Mg2Rh5BeB2 (No. 127) by r²SCAN + spin-orbit coupling (remark: The undoped crystal's own electrons and holes change the coefficient by 10 μV/K or more up to 10²¹ per cm³ at 300 K, up to 10²¹ at 600 K and up to 10²¹ at 900 K, and the second set's often at heavier doping and lower temperature too. Those values hang on the overlap, and on giving electrons and holes the same relaxation time. r2SCAN can close a real gap) => 300 K intrinsic carrier concentration 9.4e+21 per cm³, 600 K intrinsic carrier concentration 9.4e+21 per cm³, 900 K intrinsic carrier concentration 9.4e+21 per cm³